Simulation summary

formula  symmetry  system  theory  average volume per atom [Å^3/atom]
Ca2Ti2As2OCl2  I4/mmm  +0.75% biaxial strain in the (001) plane  GGA-PBEsol  18.7
mercury zinc telluride HgZn6Te7  I-4m2  -  r²SCAN  29.5
lutetium scandium manganese carbide LuScMn4C4  F222  +2.4% (001) biaxial strain  HSE  10.9
lutetium bismuth oxide LuBiO4  P21/c  +0.5% axial strain in the [001] direction  GGA-PBEsol  13.0